DFT results

Within r2SCAN, FeScGe in P-62m is found to have a 1D u_rms(Sc) at 298 K of 0.081 Å, a 1D u_rms(Fe) at 298 K of 0.077 Å and a 1D u_rms(Ge) at 298 K of 0.075 Å. Within r2SCAN, Be5Pt in F-43m is found to have a 1D u_rms(Pt) at 298 K of 0.050 Å and a 1D u_rms(Be) at 298 K of 0.075 Å. V3Sr5O13 in P63/m was studied in r2SCAN, where its 1D u_rms(Sr) at 298 K equals 0.097 Å, its 1D u_rms(V) at 298 K equals 0.080 Å and its 1D u_rms(O) at 298 K equals 0.127 Å. Within r²SCAN+U, CuCoF7 in Imma is found to have a 1D u_rms(Cu) at 298 K of 0.096 Å, a 1D u_rms(Co) at 298 K of 0.102 Å and a 1D u_rms(F) at 298 K of 0.137 Å. Within r²SCAN+rVV10, cadmium diarsenide (CdAs2) in I4122 is found to have a 1D u_rms(Cd) at 298 K of 0.135 Å and a 1D u_rms(As) at 298 K of 0.102 Å. Within r²SCAN+U, UNiBa2O6 in Fm-3m is found to have a 1D u_rms(Ba) at 298 K of 0.085 Å, a 1D u_rms(Ni) at 298 K of 0.067 Å, a 1D u_rms(U) at 298 K of 0.057 Å and a 1D u_rms(O) at 298 K of 0.100 Å. MoRh2Ba3O9 in P63/mmc was studied in r2SCAN, where its 1D u_rms(Ba) at 298 K equals 0.084 Å, its 1D u_rms(Rh) at 298 K equals 0.055 Å, its 1D u_rms(Mo) at 298 K equals 0.056 Å and its 1D u_rms(O) at 298 K equals 0.085 Å. Ag2Ba in P6/mmm was studied in r2SCAN, where its 1D u_rms(Ba) at 298 K equals 0.124 Å and its 1D u_rms(Ag) at 298 K equals 0.137 Å. In2Zn5Ba3O11 in F-43m was studied in r2SCAN, where its 1D u_rms(Ba) at 298 K equals 0.097 Å, its 1D u_rms(Zn) at 298 K equals 0.083 Å, its 1D u_rms(In) at 298 K equals 0.073 Å and its 1D u_rms(O) at 298 K equals 0.091 Å. Within r2SCAN, ScPtBiO6 in P42nm is found to have a 1D u_rms(Bi) at 298 K of 0.058 Å, a 1D u_rms(Pt) at 298 K of 0.049 Å, a 1D u_rms(Sc) at 298 K of 0.067 Å and a 1D u_rms(O) at 298 K of 0.085 Å. Ta2Ba3O7 in I4/mmm was studied in r2SCAN, where its 1D u_rms(Ba) at 298 K equals 0.079 Å, its 1D u_rms(Ta) at 298 K equals 0.054 Å and its 1D u_rms(O) at 298 K equals 0.080 Å. Within r2SCAN, diamond cubic tin is found to have a 1D u_rms(Sn) at 298 K of 0.117 Å. Sc4OsCl4 in C2/c was studied in r2SCAN, where its 1D u_rms(Sc) at 298 K equals 0.085 Å, its 1D u_rms(Os) at 298 K equals 0.068 Å and its 1D u_rms(Cl) at 298 K equals 0.107 Å. Within r2SCAN, FeNi2Se4 in C2/m is found to have a 1D u_rms(Ni) at 298 K of 0.090 Å, a 1D u_rms(Fe) at 298 K of 0.107 Å and a 1D u_rms(Se) at 298 K of 0.092 Å. CrVS3 in P21/m was studied in r2SCAN, where its 1D u_rms(Cr) at 298 K equals 0.072 Å, its 1D u_rms(V) at 298 K equals 0.080 Å and its 1D u_rms(S) at 298 K equals 0.078 Å. IrSrO4 in Pbcm was studied in r2SCAN, where its 1D u_rms(Sr) at 298 K equals 0.083 Å, its 1D u_rms(Ir) at 298 K equals 0.056 Å and its 1D u_rms(O) at 298 K equals 0.084 Å. Na5NpO6 in C2/m was studied in r2SCAN, where its 1D u_rms(Na) at 298 K equals 0.123 Å, its 1D u_rms(Np) at 298 K equals 0.068 Å and its 1D u_rms(O) at 298 K equals 0.092 Å. Within r²SCAN+U, CoRb2F6 in Fm-3m is found to have a 1D u_rms(Rb) at 298 K of 0.144 Å, a 1D u_rms(Co) at 298 K of 0.123 Å and a 1D u_rms(F) at 298 K of 0.155 Å. AlRhY4 in F-43m was studied in r2SCAN, where its 1D u_rms(Y) at 298 K equals 0.096 Å, its 1D u_rms(Rh) at 298 K equals 0.099 Å and its 1D u_rms(Al) at 298 K equals 0.101 Å. Within r²SCAN+U, Ba3MnSb2O6 in P-3m1 is found to have a 1D u_rms(Ba) at 298 K of 0.091 Å, a 1D u_rms(Mn) at 298 K of 0.080 Å, a 1D u_rms(Sb) at 298 K of 0.076 Å and a 1D u_rms(O) at 298 K of 0.105 Å. B2 TcTi was studied in r2SCAN, where its 1D u_rms(Ti) at 298 K equals 0.068 Å and its 1D u_rms(Tc) at 298 K equals 0.062 Å. Within r2SCAN, KZn4(BO3)3 in P2/c is found to have a 1D u_rms(K) at 298 K of 0.195 Å, a 1D u_rms(Zn) at 298 K of 0.105 Å, a 1D u_rms(B) at 298 K of 0.104 Å and a 1D u_rms(O) at 298 K of 0.128 Å. PbSb2O6-type SrSb2O6 in P-31m was studied in r2SCAN, where its 1D u_rms(Sr) at 298 K equals 0.087 Å, its 1D u_rms(Sb) at 298 K equals 0.066 Å and its 1D u_rms(O) at 298 K equals 0.087 Å. RbVF4·2H2O in C2/c was studied in r²SCAN+U, where its 1D u_rms(Rb) at 298 K equals 0.172 Å, its 1D u_rms(V) at 298 K equals 0.118 Å, its 1D u_rms(O) at 298 K equals 0.149 Å, its 1D u_rms(H) at 298 K equals 0.180 Å and its 1D u_rms(F) at 298 K equals 0.157 Å.